Simulation summary

Within DFT (r2SCAN), the 119Sn Mössbauer spectrum of Zr-Cu-Sn compound Zr3Cu4Sn2 (space group P-62m, no. 189) is found to have a Sn isomer shift relative to CaSnO3 or SnO2 of 1.67 mm/s, a ΔEQ(Sn) of 0.72 mm/s, a principal EFG component Vzz at the Sn site of -8.74 ×10²¹ V/m² and a Sn quadrupolar asymmetry parameter ηQ of 0.00.

The 119Sn Mössbauer spectrum of Pd-Sn-Bi compound Pd2SnBi (space group Pmmn, no. 59) was studied in DFT (r2SCAN), where its Sn isomer shift relative to CaSnO3 or SnO2 equals 1.95 mm/s, its ΔEQ(Sn) equals -0.55 mm/s, its principal EFG component Vzz at the Sn site equals 6.39 ×10²¹ V/m² and its Sn quadrupolar asymmetry parameter ηQ equals 0.48.

Within DFT (r2SCAN), the 119Sn Mössbauer spectrum of Sc-Pt-In-Sn compound Sc3PtIn3Sn2 (space group P-62m, no. 189) is found to have a Sn isomer shift relative to CaSnO3 or SnO2 of 1.74 mm/s, a ΔEQ(Sn) of 1.03 mm/s, a principal EFG component Vzz at the Sn site of -12.4 ×10²¹ V/m² and a Sn quadrupolar asymmetry parameter ηQ of 0.00.

The 119Sn Mössbauer spectrum of BaMg5Sn2 (space group Immm) was studied in DFT (r2SCAN), where its Sn isomer shift relative to CaSnO3 or SnO2 equals 1.88 mm/s, its ΔEQ(Sn) equals 0.24 mm/s, its principal EFG component Vzz at the Sn site equals -2.86 ×10²¹ V/m² and its Sn quadrupolar asymmetry parameter ηQ equals 0.09.

The 119Sn Mössbauer spectrum of In-Sn-Bi compound In8SnBi2 (space group Immm, no. 71) was studied in DFT (r2SCAN), where its Sn isomer shift relative to CaSnO3 or SnO2 equals 2.75 mm/s, its ΔEQ(Sn) equals -0.73 mm/s, its principal EFG component Vzz at the Sn site equals 8.83 ×10²¹ V/m² and its Sn quadrupolar asymmetry parameter ηQ equals 0.10.

The 119Sn Mössbauer spectrum of La-Sn-Bi compound LaSnBi3 (space group Pbcm, no. 57) was studied in r2SCAN+rVV10, where its Sn isomer shift relative to CaSnO3 or SnO2 equals 3.12 mm/s, its ΔEQ(Sn) equals 0.62 mm/s, its principal EFG component Vzz at the Sn site equals -6.69 ×10²¹ V/m² and its Sn quadrupolar asymmetry parameter ηQ equals 0.88.

The 119Sn Mössbauer spectrum of La-Mg-Au-Sn compound LaMgAuSn (space group F-43m, no. 216) was studied in DFT (r2SCAN), where its Sn isomer shift relative to CaSnO3 or SnO2 equals 2.20 mm/s and its ΔEQ(Sn) equals 0.00 mm/s.

The 119Sn Mössbauer spectrum of Na3SnSiO4(BO3) (space group P21/m) was studied in DFT (r2SCAN), where its Sn isomer shift relative to CaSnO3 or SnO2 equals 0.04 mm/s, its ΔEQ(Sn) equals 0.29 mm/s, its principal EFG component Vzz at the Sn site equals -3.46 ×10²¹ V/m² and its Sn quadrupolar asymmetry parameter ηQ equals 0.10.